crystal	space group	theory	calculated largest eigenvalue gap in the neighborhood of the Fermi level [eV]	calculated HOMO-LUMO gap [eV]
Na$_3$TeH	P6$_3$/mmc, hexagonal	hybrid DFT (HSE06)	3.393	3.393